First-principles data

PBEsol predicts that ordered Cd0.5Zn0.5S0.75Se0.25 (Amm2) (remark: doubtful) has an average electronic part of the relative permittivity of 6.657, a mean κ_lat (T = 300 K) of 8.889 W m-1 K-1, a directionally averaged lattice thermal conductivity at 300 K without isotope scattering of 9.171 W m-1 K-1 and a static refractive index n(0) averaged over directions of 2.580.